Simulation summary

According to r²SCAN, w-AlN with 6.25% Si and 2.08% compensating vacancies on the cation sublattice ((0001) film at +1% biaxial strain, one quasi-random Al44Si3N48 cell, uniform polarization reversal through the layered hexagonal structure) (remark: the same calculation in r2SCAN+rVV10 missed its lab check; real films switch at far lower fields) has an intrinsic switching field from the maximum slope of the energy path, forward of 33.5 MV/cm and an intrinsic switching field from the maximum slope of the energy path, backward of 33.6 MV/cm.
According to PBEsol, polar orthorhombic Hf0.25Zr0.75O2 with Ti substituting for 3.12% of the cations (stress-free, one quasi-random Zr24Hf7TiO64 cell, uniform polarization reversal with oxygen crossing the cation planes, through Pbcm) (remark: the same calculation in r2SCAN+rVV10 missed its lab check; real films switch at far lower fields) has an intrinsic switching field from the maximum slope of the energy path, forward of 14.5 MV/cm and an intrinsic switching field from the maximum slope of the energy path, backward of 14.5 MV/cm.
According to r²SCAN+rVV10, La-substituted polar orthorhombic HfO2 with La on 6.25% of cation sites and 1.56% of the O sites vacant to compensate it ((001) film at -2% biaxial strain, one quasi-random Hf30La2O63 cell, uniform polarization reversal with the polar and spacer layers swapping roles) (remark: this method missed its lab check; real films switch at far lower fields) has an intrinsic switching field from the maximum slope of the energy path, forward of 15.9 MV/cm and an intrinsic switching field from the maximum slope of the energy path, backward of 6.8 MV/cm.
According to LDA, polar orthorhombic (Pca21) Hf0.5Zr0.5O2 with Ba on 6.25% of the cation sites and W on 6.25% of the cation sites (stress-free, one quasi-random Hf14Zr14Ba2W2O64 cell, uniform polarization reversal through the tetragonal structure) (remark: the same calculation in r2SCAN+rVV10 missed its lab check; the tetragonal structure is distorted; real films switch at far lower fields) has an intrinsic switching field from the maximum slope of the energy path, forward of 10.0 MV/cm and an intrinsic switching field from the maximum slope of the energy path, backward of 12.0 MV/cm.